DFT results

r2SCAN predicts that a Sn-for-Al substitution in corundum (Al$_2$O$_3$) (charge -1) has a Bader charge of O (mean over 3 atoms 2.2 Å from the defect's centre) of -1.62 e, a Bader charge of O (mean over 3 atoms 2.4 Å from the defect's centre) of -1.63 e, a Bader charge of Al (mean over 3 atoms 2.9 Å from the defect's centre) of 2.51 e, a Bader charge of Al (one atom 3.0 Å from the defect's centre) of 2.51 e, a Bader charge of O (mean over 3 atoms 3.0 Å from the defect's centre) of -1.68 e and a Bader charge of Al (mean over 2 atoms 3.1 Å from the defect's centre) of 2.51 e.
r2SCAN+rVV10 predicts that a shorted parallel-plate capacitor made of (0001)-oriented WZ Al$_{0.67}$Sc$_{0.33}$N and (111)-oriented, tantalum-terminated TaC electrodes (8 cation planes thick, ordered alloy with zigzag chains of the rarer cation, rock-salt TaC strained to fit the film, abrupt single-domain model, at the interface that the polarization points toward) (remark: not checked against measurements) has a distance from the film's outermost cations to the electrode's first plane of 2.20 Å, a buckling of the electrode's first plane of 0.02 Å, a Bader charge of the nearer half of the electrode of 1.58 e/nm², a mean Bader charge of the film's outermost N of -2.23 e and a greatest height of the film's N beyond its outermost cations of -0.39 Å.
r2SCAN+rVV10 predicts that Pbca ZrO$_2$ with 6.25% Si cation-site substitution and 1.56% uncompensated O-site vacancies (stress-free, one quasi-random Zr30Si2O63 cell) has an effective coordination number of Si of 3.7, a mean bond length of Si of 1.765 Å, an effective coordination number of Zr of 6.7, a mean bond length of Zr of 2.144 Å, an effective coordination number of O of 3.2 and a mean bond length of O of 2.106 Å.
optB88-vdW//rev-vdW-DF2 gives the reaction CCO* → C2* + O* on Ru(10-15) (remark: not checked against measurements) a reaction energy (each species adsorbed separately) of -0.93 eV.
ωB97M-V without VV10//ωB97X-D3(BJ) predicts that gaseous TiMe3 (name: trimethyltitanium) has a dipole moment of 1.00 D.
PBEsol gives a Ti-for-Sn substitution in cassiterite (SnO$_2$) (neutral) an on-site force constant of Ti (softest direction) of 13.0 eV/Å², an on-site force constant of Ti (intermediate direction) of 14.4 eV/Å² and an on-site force constant of Ti (stiffest direction) of 21.3 eV/Å².
ωB97M-V/SMD//B3LYP-D4 predicts that F⁻-induced Si–C bond scission in SiF$_3$–CH$_3$ (low-k SiCOH cluster model) in aqueous solution (no further explicit waters, etchant at 1 mol/L, associative path) (remark: this method missed its lab check; no saddle was found, so a constrained structure stands in for it; in ωB97M-V/SMD it lies below a neighboring minimum, so is no barrier from that side; with so few waters the separated reactants lie too high, so the etchant seems too reactive) has a Gibbs energy of the first transition state relative to the separated reactants (Si-F forms, 25 °C) of 15.3 kJ/mol.
r2SCAN predicts that a Zn atom (bonded to 4 O; 3.62 Å from the defect) at an O vacancy (charge 0; the missing O was bonded to 1 In, 1 Ga and 1 Zn; nearest metals In at 1.4 Å, Ga at 1.4 Å, Zn at 2.6 Å, Zn at 3.4 Å and Zn at 3.5 Å) in low-density non-crystalline InGaZnO$_4$ (mass density 5.24 g/cm³) (remark: such values missed their lab check; a learned potential made the glass) has a quadrupole coupling C_Q of ⁶⁷Zn of 37.9 MHz and a field-gradient asymmetry η of 0.46.